rev-vdW-DF2 run on AlCl/RhAl(110) with mixed Al/Rh termination (remark: this method missed its lab check) finished: surface binding energy of the adsorbate, Eb (negative if bound) = -3.03 eV, ΔEf (vs. Al(s), HCl(g), H2(g)) = -2.65 eV
rev-vdW-DF2//r2SCAN+rVV10 run on initially clean AlN(10-10) with 6.5 nm⁻² of N replaced, each by 3 F, reaction N(surface) + 3/2 F2(g) → 3 F(surface) + 1/2 N2(g), A = 0.93 nm² per surface cell (remark: not checked against measurements; a rebuilt layer, which a real surface needn't reach) finished: average ΔE of reaction over the coverage range from zero to the present coverage = -12.05 eV
rev-vdW-DF2//r2SCAN+rVV10 run on methylated amorphous SiO2 (a model of SiOCH), with 2.8 Si-CH3 and 1.4 OH per nm², carrying the product of O-H* + Ru(PhEt)(Et-chd) → O-Ru(PhEt)(Et-chd·H)*, H2 adsorbed, slab cell with a surface area of 1.45 nm² (remark: not checked against measurements; one patch of a glass that a learned potential made; the slab may have a lower form) finished: E_ads of the molecule (negative = bound) = -0.06 eV
r2SCAN run on rock-salt Al0.67Sc0.33N doped with 25 at.% Ga (cation basis), stress-free, Al20Sc16Ga12N48 SQS supercell, one configuration (remark: the same calculation in HSE06 missed its lab check) finished: calculated band gap Eg (counting any defect levels) = 1.99 eV
r2SCAN-D4//ωB97X-D3(BJ) run on gas-phase dissociative electron attachment e⁻ + tfac → CH3C(O)CHCO + CF3⁻, parent molecule: the neutral radical of the trifluoroacetylacetonato ligand (remark: not checked against measurements) finished: thermochemical onset at 0 K = -0.41 eV
HSE06+rVV10 on r2SCAN+rVV10 geometries run on one Fe atom on unsupported monolayer h-BN with one missing B atom, adatom at its adsorption site, supercell with 71 sheet atoms finished: top filled electronic level, measured from the vacuum level on the side where the atom sits = -6.06 eV, LUMO energy relative to the vacuum level on the atom's side = -2.94 eV
RPBE//rev-vdW-DF2 run on CHC-covered Ir(111), lateral cell area: 1.03 nm² (remark: the surface itself rearranges; at best metastable in rev-vdW-DF2; a forced packing, past saturation) finished: adlayer formation energy per adsorbate at 9.7/nm², with gaseous CH4 and H2 as reference states = 4.40 eV
PBE0-D3(BJ)/SMD//B3LYP-D4 run on aqueous wet-etch step in which two HF together break the In-O bond of the In2O3 model In(OH)2(H2O)-OIn(OH)2(H2O), microsolvated by 3 additional H2O, c(preassociated etchant) = 1 mol/L, entering ligand first adds to the metal center (remark: this method missed its lab check; the metal has fewer neighbors than in many solids, so may react far more easily than its film; the metal may hold too few waters; ωB97M-V's barriers on metals are below measured ones; forms with a further bridge, which can be much lower, were left out) finished: activation free energy at 25 °C (largest rise from the reactants or any earlier minimum) = 33.4 kJ mol⁻¹, lg(k/s⁻¹) per bond from Eyring theory at 25 °C and c(preassociated etchant) = 1 mol/L = 6.9
r2SCAN+rVV10 run on SiMe3Cl adsorbed on bare wurtzite ZnO(10-10), coverage 0.75 per nm², reacted: split into SiC3H9 (on O) and Cl (on Zn), 1 Si-Cl bond opened (remark: not checked against measurements; other products may be lower) finished: adsorption energy with surface reaction, referenced to the gas-phase molecule (exothermic negative) = -2.33 eV
r2SCAN ΔSCF run on amorphous InGaZnO4 quenched at 270 K/ps, In atom (with a share of the trapped electrons; neighbours O at 2.07, 2.20, 2.33 and 2.39 Å; nearest metal In at 2.76 Å; 3.21 Å from the defect) at interstitial H (charge -1; as a hydroxyl; nearest metals In at 2.5 Å, In at 2.5 Å, In at 2.8 Å, Zn at 2.8 Å and In at 3.0 Å) (remark: not checked against measurements; a learned potential made the glass; metals trap two of the electrons, and in HSE06 such forms are almost never as stable as charge +1; without the cell's charged background, about 0.2 eV higher per unit of positive charge) finished: ΔEB(In 3d) with respect to the pristine-film In average = -0.32 eV
r2SCAN run on Al substituting for Si at the (113) twin boundary in C54 TiSi2, one solute atom per 0.72 nm², with a the shortest axis and c the longest (remark: not checked against measurements; the fracture surfaces are metastable) finished: change in Griffith work of interfacial separation per solute atom (Rice-Wang, negative if embrittling), solute at the energetically preferred site on either fracture surface = 0.10 eV, ΔW_sep (solute at its lowest-energy fracture-surface site) = 0.02 J m-2, fracture-surface segregation energy, lowest over the sites of both surfaces, relative to substitutional solute in bulk TiSi2 (negative = attractive) = -0.59 eV
r2SCAN+rVV10 run on non-crystalline HfO2 carrying 6.7 OH per nm² of surface, N atom (bonded to 2 C and Si, and to Hf of the surface) of intact adsorbed SiMe2(NMe2)2, coverage 0.84 × 10¹⁴ cm⁻² (remark: one small patch, and a learned potential made the glass) finished: bond length d(N-C) = 1.48 angstrom, bond length d(N-Si) = 1.81 angstrom, nitrogen–hafnium bond distance to the surface = 2.66 angstrom, height relative to the topmost heavy atom of the surface before adsorption = -1.0 angstrom